Crystal & Space group & Theory & Result \\
\hline
Pd3Au2B & Immm & r2SCAN & elastic constant C$_{44}$ 23.3 GPa; elastic constant C$_{55}$ 13.5 GPa; elastic constant C$_{66}$ 27.3 GPa \\
Cu$_{2}$GeTe$_{4}$ & I$\bar{4}$2m & r²SCAN+rVV10 & elastic constant C$_{11}$ 45.1 GPa; elastic constant C$_{12}$ 35.3 GPa; elastic constant C$_{13}$ 34.8 GPa; elastic constant C$_{33}$ 51.7 GPa; elastic constant C$_{44}$ 12.9 GPa; elastic constant C$_{66}$ 20.1 GPa \\
BiAlS$_{2}$ & P2/c & r2SCAN & elastic constant C$_{11}$ 223 GPa; elastic constant C$_{12}$ 21.3 GPa; elastic constant C$_{13}$ 41.3 GPa; elastic constant C$_{22}$ 134 GPa; elastic constant C$_{23}$ 52.1 GPa; elastic constant C$_{33}$ 119 GPa \\
Co$_{8}$O$_{2}$(AsO$_{6}$)(AsO$_{4}$)$_{2}$ & C2/m & r²SCAN+U & elastic constant C$_{46}$ -8.9 GPa \\
Ir$_{3}$PdSn$_{4}$ & P2/m & r2SCAN & elastic constant C$_{46}$ -1.4 GPa \\
Ca$_{2}$ZnGa$_{3}$ & Cm & r2SCAN & elastic constant C$_{11}$ 108 GPa; elastic constant C$_{12}$ 30.9 GPa; elastic constant C$_{13}$ 25.5 GPa; elastic constant C$_{22}$ 123 GPa; elastic constant C$_{23}$ 31.7 GPa; elastic constant C$_{33}$ 101 GPa \\
La$_{4}$Se$_{3}$S & Cmmm & r²SCAN+rVV10 & elastic constant C$_{44}$ 18.6 GPa; elastic constant C$_{55}$ 84.3 GPa; elastic constant C$_{66}$ 19.5 GPa \\
BAsO$_{3}$ & P2$_{1}$/c & r²SCAN+rVV10 & elastic constant C$_{11}$ 55.6 GPa; elastic constant C$_{12}$ 1.5 GPa; elastic constant C$_{13}$ 17.7 GPa; elastic constant C$_{22}$ 43.7 GPa; elastic constant C$_{23}$ 28.3 GPa; elastic constant C$_{33}$ 44.3 GPa \\
Zr4PtGa3 & Pmm2 & r2SCAN & elastic constant C$_{44}$ 65.1 GPa; elastic constant C$_{55}$ 61.7 GPa; elastic constant C$_{66}$ 120 GPa \\
ZnIn$_{2}$CrO$_{6}$ & P1 & r²SCAN+U & elastic constant C$_{44}$ 62.8 GPa; elastic constant C$_{55}$ 46.3 GPa; elastic constant C$_{66}$ 74.0 GPa; elastic constant C$_{14}$ 7.5 GPa; elastic constant C$_{15}$ -5.2 GPa; elastic constant C$_{16}$ -12.3 GPa \\
V$_{2}$Rh$_{5}$Ir & Amm2 & r2SCAN & elastic constant C$_{11}$ 557 GPa; elastic constant C$_{12}$ 171 GPa; elastic constant C$_{13}$ 171 GPa; elastic constant C$_{22}$ 513 GPa; elastic constant C$_{23}$ 175 GPa; elastic constant C$_{33}$ 513 GPa \\
C$_{8}$H$_{10}$Br$_{3}$Cu$_{2}$NO$_{2}$ & P$\bar{1}$ & r²SCAN+rVV10 & elastic constant C$_{11}$ 45.1 GPa; elastic constant C$_{12}$ 13.4 GPa; elastic constant C$_{13}$ 11.4 GPa; elastic constant C$_{22}$ 17.2 GPa; elastic constant C$_{23}$ 15.2 GPa; elastic constant C$_{33}$ 19.2 GPa \\